[DFT (PBEsol)] MgHfBi (space group P4/nmm) (remark: without LO-TO splitting): maximum zone-center phonon frequency (no LO-TO splitting) = 230 1/cm
[SevenNet-l3i5 (machine-learned potential)] Ti3SiC (space group Cmcm) (remark: without LO-TO splitting): maximum zone-center phonon frequency (no LO-TO splitting) = 589 1/cm
[PET-OMat-S (machine-learned potential)] ScTiCu4 (space group P4/mmm) (remark: without LO-TO splitting): maximum zone-center phonon frequency (no LO-TO splitting) = 270 1/cm
[PET-OMat-S (machine-learned potential)] CdHgZn2Te4 (space group Cm) (remark: without LO-TO splitting): maximum zone-center phonon frequency (no LO-TO splitting) = 163 1/cm
[rVV10] PbH3Br (space group Cmc21) (remark: without LO-TO splitting): maximum zone-center phonon frequency (no LO-TO splitting) = 1773 1/cm
[r2SCAN meta-GGA] Ti2MnPt2CuAl2 (space group P-4m2) (remark: without LO-TO splitting): maximum zone-center phonon frequency (no LO-TO splitting) = 366 1/cm
[PET-OMat-S (machine-learned potential)] YV4Cu3O12 (space group Im-3) (remark: without LO-TO splitting): maximum zone-center phonon frequency (no LO-TO splitting) = 586 1/cm
[DFT (PBEsol)] CoCuBi (space group F-43m) (remark: without LO-TO splitting): maximum zone-center phonon frequency (no LO-TO splitting) = 192 1/cm
[DFT (PBEsol)] Ca3Sc2O6 (space group I4/mmm) (remark: without LO-TO splitting): maximum zone-center phonon frequency (no LO-TO splitting) = 713 1/cm
[MACE-MPA-0 (machine-learned potential)] Pb2IrO4 (space group I4/mmm) (remark: without LO-TO splitting): maximum zone-center phonon frequency (no LO-TO splitting) = 609 1/cm
[MACE-MPA-0 (machine-learned potential)] UAu4Al (space group F-43m) (remark: without LO-TO splitting): maximum zone-center phonon frequency (no LO-TO splitting) = 205 1/cm
[PET-OMAD-S (machine-learned potential)] Ag3Sn4 (space group R-3m) (remark: without LO-TO splitting): maximum zone-center phonon frequency (no LO-TO splitting) = 155 1/cm
[DFT (PBEsol)] Cu3VSSe3 (space group R3m) (remark: without LO-TO splitting): maximum zone-center phonon frequency (no LO-TO splitting) = 427 1/cm
[PET-OMat-S (machine-learned potential)] YAgSi (space group P63/mmc) (remark: without LO-TO splitting): maximum zone-center phonon frequency (no LO-TO splitting) = 299 1/cm
[MACE-MPA-0 (machine-learned potential)] Fe7Pt (space group Cmmm) (remark: without LO-TO splitting): maximum zone-center phonon frequency (no LO-TO splitting) = 257 1/cm
[MACE-MPA-0 (machine-learned potential)] ZrNiSi3 (space group Cmmm) (remark: without LO-TO splitting): maximum zone-center phonon frequency (no LO-TO splitting) = 475 1/cm
[r2SCAN meta-GGA] Y3Co7Ni2 (space group R-3m) (remark: doubtful; without LO-TO splitting): maximum zone-center phonon frequency (no LO-TO splitting) = 281 1/cm
[PET-OMat-S (machine-learned potential)] Ca2ZnSi (space group Fm-3m) (remark: without LO-TO splitting): maximum zone-center phonon frequency (no LO-TO splitting) = 197 1/cm
[PET-OMAD-S (machine-learned potential)] Tl2CaPbBr6 (space group Fm-3m) (remark: without LO-TO splitting): maximum zone-center phonon frequency (no LO-TO splitting) = 216 1/cm
[DFT (PBEsol)] NaTiSe4 (space group P21/c) (remark: without LO-TO splitting): maximum zone-center phonon frequency (no LO-TO splitting) = 334 1/cm
[MACE-MPA-0 (machine-learned potential)] YZr2Co2 (space group I4/mmm) (remark: without LO-TO splitting): maximum zone-center phonon frequency (no LO-TO splitting) = 215 1/cm
[SevenNet-0 (machine-learned potential)] CdGa2HfO6 (space group P-6m2) (remark: without LO-TO splitting): maximum zone-center phonon frequency (no LO-TO splitting) = 723 1/cm
[DFT-LDA] SrCuSb (space group P4/nmm) (remark: doubtful: differences from other cells or methods may come from unequal k-meshes, smearings or other settings; without LO-TO splitting): maximum zone-center phonon frequency (no LO-TO splitting) = 173 1/cm
[rVV10] C4H3BrN2 (space group P21/c) (remark: without LO-TO splitting): maximum zone-center phonon frequency (no LO-TO splitting) = 3085 1/cm